DFT results

[MACE-MPA-0 (machine-learned potential)] LiRbO₈Br₂ (space group R3m) (remark: doubtful: it includes the strain energy of another functional's geometry): heat of formation = -0.41 eV per atom